1. Pr₂Zn₃Ge₆ (Cmcm): PBEsol f-electron excitation energy to the unoccupied bands in the Hubbard-I approximation 4.0 eV
2. Chevrel-phase NdMo₆Se₈: PBEsol f-electron excitation energy to the unoccupied bands in the Hubbard-I approximation 6.1 eV
3. TbS₂ (P4/nmm): PBEsol f-electron excitation energy to the unoccupied bands in the Hubbard-I approximation 3.6 eV